{"compound": "monoclinic Na4AuCuP2", "space_group": "C2/m", "system": "(100) plane strained biaxially by -1.5%", "method": "DFT (PBE)", "energy relative to the unstrained cell [meV/atom]": 1.958, "mean in-plane stress, positive in tension [GPa]": -0.957}
{"compound": "In2NAs", "space_group": "R3m", "system": "-2% biaxial strain in the (0001) plane", "method": "PET-OMat-S (machine-learned potential)", "energy relative to the unstrained cell [meV/atom]": 6.257, "mean in-plane stress, positive in tension [GPa]": -2.300}
{"compound": "orthorhombic MnCoB2", "space_group": "Pmn21", "system": "-0.8% uniaxial strain parallel to [100]", "method": "MACE-MPA-0 (machine-learned potential)", "energy relative to the unstrained cell [meV/atom]": 0.392, "uniaxial stress, positive in tension [GPa]": -2.023}
{"compound": "HfWO4", "space_group": "Pc", "system": "+2.25% shear strain between [001] and [010]", "method": "DFT (PBEsol)", "energy relative to the unstrained cell [meV/atom]": 2.211, "shear stress [GPa]": 2.915}
{"compound": "CeAlGe", "space_group": "I41md", "system": "+1.5% uniaxial strain along [100]", "method": "SevenNet-l3i5 (machine-learned potential)", "energy relative to the unstrained cell [meV/atom]": 1.132, "uniaxial stress, positive in tension [GPa]": 1.097}
{"compound": "InGa3Se3S", "space_group": "P3m1", "system": "+2% biaxial strain in the (0001) plane, other dimensions held", "method": "rev-vdW-DF2", "energy relative to the unstrained cell [meV/atom]": 5.940, "mean in-plane stress, positive in tension [GPa]": 1.927}
{"compound": "tetragonal MgScSe2I", "space_group": "I-4m2", "system": "+0.75% shear, axes [001] and [100]", "method": "PET-OMAD-S (machine-learned potential)", "energy relative to the unstrained cell [meV/atom]": 0.065, "shear stress [GPa]": 0.108}
{"compound": "monoclinic ZrO2", "space_group": "P21/c", "system": "+0.75% biaxial strain in the (001) plane", "method": "MACE-MPA-0 (machine-learned potential)", "energy relative to the unstrained cell [meV/atom]": 1.479, "mean in-plane stress, positive in tension [GPa]": 2.517}
{"compound": "monoclinic TiSiO4 (titanium orthosilicate)", "space_group": "C2", "system": "(010) plane strained biaxially by +2%", "method": "MACE-MPA-0 (machine-learned potential)", "energy relative to the unstrained cell [meV/atom]": 4.263, "mean in-plane stress, positive in tension [GPa]": 2.166}
{"compound": "CuSnO2", "space_group": "P4mm", "system": "+1.5% uniaxial strain along [001]", "method": "PBE+D3(BJ)", "remark": "doubtful", "energy relative to the unstrained cell [meV/atom]": -0.213}
{"compound": "Fe3CoPtNi", "space_group": "P4mm", "system": "-0.5% biaxial strain in the (001) plane", "method": "SevenNet-l3i5 (machine-learned potential)", "energy relative to the unstrained cell [meV/atom]": 0.335, "mean in-plane stress, positive in tension [GPa]": -0.919}
{"compound": "trigonal WSSe", "space_group": "P-3m1", "system": "(0001) plane strained biaxially by -2.4%", "method": "PBE+D3(BJ)", "energy relative to the unstrained cell [meV/atom]": 19.04, "mean in-plane stress, positive in tension [GPa]": -7.019}
{"compound": "CdZn4Se5", "space_group": "I-4m2", "system": "-2% uniaxial strain along [001]", "method": "Stillinger-Weber (force field)", "energy relative to the unstrained cell [meV/atom]": 1.889, "uniaxial stress, positive in tension [GPa]": -1.258}
{"compound": "K3Re2OBr10", "space_group": "I4/mmm", "system": "-3% uniaxial strain along [001]", "method": "MACE-MPA-0 (machine-learned potential)", "energy relative to the unstrained cell [meV/atom]": 1.005, "uniaxial stress, positive in tension [GPa]": -0.291}
{"compound": "MgZnSe2", "space_group": "P3m1", "system": "+0.75% uniaxial strain along [0001]", "method": "DFT (PBEsol)", "energy relative to the unstrained cell [meV/atom]": 0.295, "uniaxial stress, positive in tension [GPa]": 0.561}
{"compound": "monoclinic GaAlO3", "space_group": "Cm", "system": "(001) plane strained biaxially by -2%", "method": "SevenNet-0+D3(BJ) (machine-learned potential)", "energy relative to the unstrained cell [meV/atom]": 8.096, "mean in-plane stress, positive in tension [GPa]": -6.400}
{"compound": "Cd5Zn2SSe6", "space_group": "R3m", "system": "+4.5% biaxial strain in the (10-10) plane, other dimensions held", "method": "MACE-MPA-0 (machine-learned potential)", "energy relative to the unstrained cell [meV/atom]": 33.09, "mean in-plane stress, positive in tension [GPa]": 3.874}
{"compound": "tetragonal Sr2RuNbO6", "space_group": "P4/mmm", "system": "+2% uniaxial strain parallel to [110]", "method": "MACE-MPA-0 (machine-learned potential)", "energy relative to the unstrained cell [meV/atom]": 2.801, "uniaxial stress, positive in tension [GPa]": 3.370}
{"compound": "hexagonal LaCrGe3", "space_group": "P63/mmc", "system": "(0001) plane strained biaxially by -1%", "method": "CHGNet 0.3.0 (machine-learned potential)", "energy relative to the unstrained cell [meV/atom]": 1.654, "mean in-plane stress, positive in tension [GPa]": -0.876}
{"compound": "trigonal ordered Sn0.25Si0.75", "space_group": "P-3m1", "system": "(10-10) plane strained biaxially by -1%", "method": "GFN1-xTB (tight binding)", "energy relative to the unstrained cell [meV/atom]": 2.050, "mean in-plane stress, positive in tension [GPa]": -1.407}
{"compound": "NbS2 (niobium disulphide)", "system": "atomically thin sheet, uniaxial strain εyy = -3%, y in-plane and ⊥ shortest lattice vector", "method": "PET-OMAD-S (machine-learned potential)", "energy relative to the unstrained cell [meV/atom]": 6.548, "uniaxial stress, positive in tension [N/m]": -2.268}
{"compound": "trigonal Ga2Al2N3As", "space_group": "P3m1", "system": "+1.2% shear, axes [0001] and [1-100]", "method": "DFT (PBE)", "energy relative to the unstrained cell [meV/atom]": 0.333, "shear stress [GPa]": 0.642}
{"compound": "rhombohedral TiCoNiSi3", "space_group": "R3m", "system": "(0001) plane strained biaxially by +1%", "method": "PET-OMat-S (machine-learned potential)", "energy relative to the unstrained cell [meV/atom]": 2.140, "mean in-plane stress, positive in tension [GPa]": 2.405}
{"compound": "monoclinic lithium metavanadate", "system": "-3% uniaxial strain parallel to [001]", "method": "PET-MAD-S 1.6 (machine-learned potential)", "energy relative to the unstrained cell [meV/atom]": 2.653, "uniaxial stress, positive in tension [GPa]": -2.405}
{"compound": "trigonal ordered Mg0.5Cd0.5S0.5Se0.5", "space_group": "P3m1", "system": "(10-10) plane strained biaxially by -0.8%", "method": "SevenNet-l3i5 (machine-learned potential)", "energy relative to the unstrained cell [meV/atom]": 0.737, "mean in-plane stress, positive in tension [GPa]": -0.558}
{"compound": "monoclinic ordered Sn0.5Si0.5O2", "space_group": "P2", "system": "(100) plane strained biaxially by -1.6%", "method": "MACE-MPA-0 (machine-learned potential)", "energy relative to the unstrained cell [meV/atom]": 1.390, "mean in-plane stress, positive in tension [GPa]": -0.938}
{"compound": "HgBa2CuO4", "space_group": "P4/mmm", "system": "-3% biaxial strain in the (001) plane", "method": "MACE-MPA-0 (machine-learned potential)", "energy relative to the unstrained cell [meV/atom]": 16.91, "mean in-plane stress, positive in tension [GPa]": -4.925}
{"compound": "trigonal Ga2AlN3", "space_group": "P3m1", "system": "(10-10) plane strained biaxially by +1.2%", "method": "DFT (PBE)", "energy relative to the unstrained cell [meV/atom]": 3.668, "mean in-plane stress, positive in tension [GPa]": 4.359}
{"compound": "thortveitite-type magnesium pyroarsenate", "system": "(010) plane strained biaxially by -1.5%", "method": "PET-OMat-S (machine-learned potential)", "energy relative to the unstrained cell [meV/atom]": 2.633, "mean in-plane stress, positive in tension [GPa]": -2.308}
{"compound": "In2TeS", "space_group": "Ima2", "system": "-1% uniaxial strain along [100]", "method": "DFT (PBEsol)", "energy relative to the unstrained cell [meV/atom]": 0.586, "uniaxial stress, positive in tension [GPa]": -0.652}
{"compound": "hexagonal ordered W0.5Mo0.5SeTe", "space_group": "P-6m2", "system": "(0001) plane strained biaxially by -2.25%", "method": "r2SCAN+D3(BJ)", "energy relative to the unstrained cell [meV/atom]": 14.64, "mean in-plane stress, positive in tension [GPa]": -4.745}
{"compound": "trigonal CoPtCu", "space_group": "P3m1", "system": "(0001) plane strained biaxially by -1.6%", "method": "EAM (force field)", "energy relative to the unstrained cell [meV/atom]": 6.488, "mean in-plane stress, positive in tension [GPa]": -5.397}